Computed values

With DFT-r2SCAN, we obtain for a fluorine atom occupying an oxygen lattice site paired with a strontium atom occupying a lanthanum lattice site in rhombohedral AlLaO3 (charge 0, atom: Sr with 1 F at 2.54 Å, 11 O at 2.61 to 2.83 Å and 2 Al at 3.22 Å, part of the defect) a Bader charge of Sr (ground state) of 1.62 e.